{"formula": "Dy-Cu-Cd compound DyCuCd", "sg": "P-62m, #189", "xc": "r²SCAN", "average on-site IFC (Dy) [N/m]": 78, "average on-site IFC (Cu) [N/m]": 68, "average on-site IFC (Cd) [N/m]": 78}
{"formula": "wurtzite ZnS", "sg": "P63mc", "case": "electrons", "xc": "PBEsol on HSE06 bands", "m*_DOS (all valleys, 300 K) [m₀]": 0.20, "effective density of states (300 K) [×10¹⁹ per cm³]": 0.23, "modelled thermopower at room temperature for a carrier density of 1 × 10¹⁸ cm⁻³ [μV K⁻¹]": -240, "modelled peak thermoelectric power factor at room temperature [μW/(cm K²)]": 4.6, "high-frequency dielectric constant": 5.20, "ε_s": 8.3}
{"formula": "AsSeS", "sg": "P21, #4", "xc": "r2SCAN+rVV10", "spontaneous polarization [μC cm⁻²]": 0.0, "barrier height for polarisation switching, upper bound [meV per atom]": 1.7, "upper bound on the polar well depth [meV per atom]": -0.8, "total-energy difference E(nonpolar reference) − E(polar) [meV per atom]": -0.8}
{"formula": "manganese zirconium fluoride (Mn2ZrF8)", "sg": "I-4, #82", "xc": "r2SCAN+U and HSE06", "remark": "signs depend on the cell's orientation", "piezoelectric modulus e14 [C/m2]": -0.09, "piezoelectric modulus e15 [C/m2]": 0.05, "piezoelectric modulus e31 [C/m2]": 0.00, "piezoelectric modulus e36 [C/m2]": 0.80}
{"formula": "SrZnIrO5", "sg": "C2/c", "xc": "r2SCAN and HSE06", "low-frequency dielectric constant": 23.7}
{"formula": "K3HoSi2O7", "sg": "P63/mcm, #193", "case": "absolute temperature 300 K", "xc": "r²SCAN", "median heat-carrier MFP [nm]": 19, "thermal-conductivity-weighted median phonon group velocity [km/s]": 3.3, "median lifetime of the phonons responsible for heat conduction [ps]": 4.5}
{"formula": "strontium platinum oxide (Sr4PtO6)", "sg": "R-3c, #167", "xc": "r²SCAN", "high-frequency dielectric constant": 4.25, "ε_ion": 9.72, "refractive index (RI)": 2.06, "optical anisotropy Δn": 0.058, "sub-gap reflectivity R": 0.120, "high-frequency polarizability α_∞ [Å³ per formula unit]": 20.3}
{"formula": "SiO2", "sg": "I-42d, #122", "xc": "r²SCAN", "Si–O nearest-neighbor distance [Å]": 1.61}
{"formula": "pseudobrookite Sc2TiO5", "case": "holes", "xc": "HSE06 + spin-orbit coupling", "absolute Seebeck coefficient S(T = 300 K) at doping level N = 1e+18 cm⁻³ [μV K⁻¹]": 615, "absolute Seebeck coefficient S(T = 300 K) at doping level N = 1e+19 cm⁻³ [μV K⁻¹]": 417, "absolute Seebeck coefficient S(T = 300 K) at doping level N = 1e+20 cm⁻³ [μV K⁻¹]": 227, "absolute Seebeck coefficient S(T = 300 K) at doping level N = 1e+21 cm⁻³ [μV K⁻¹]": 87}
{"formula": "anatase (TiO2)", "xc": "r²SCAN", "high-frequency dielectric constant": 6.01, "ε_ion": 41.0, "refractive index (RI)": 2.45, "optical anisotropy Δn": 0.090, "sub-gap reflectivity R": 0.177, "high-frequency polarizability α_∞ [Å³ per formula unit]": 5.11, "measured": "electronic permittivity = 6.25 (anatase, at 600 nm), refractive index = 2.5612 (anatase, at 589.3 nm), size of the birefringence = 0.07 (anatase, single crystal, at 589 nm)"}
{"formula": "Sr2BiGaS5", "sg": "Cmc21", "case": "at 300 K", "xc": "r2SCAN+rVV10", "median heat-carrier speed in the most thermally conductive direction [km/s]": 1.5, "median heat-carrier lifetime in the most thermally conductive direction [ps]": 7.1}
{"formula": "LaNi2B2C", "sg": "I4/mmm", "xc": "r²SCAN", "F_vib including zero-point energy at 50 K [meV per atom]": 67, "F_vib including zero-point energy at 100 K [meV per atom]": 65, "F_vib including zero-point energy at 200 K [meV per atom]": 55, "F_vib including zero-point energy at 298 K [meV per atom]": 36, "F_vib including zero-point energy at 600 K [meV per atom]": -56, "F_vib including zero-point energy at 1000 K [meV per atom]": -233}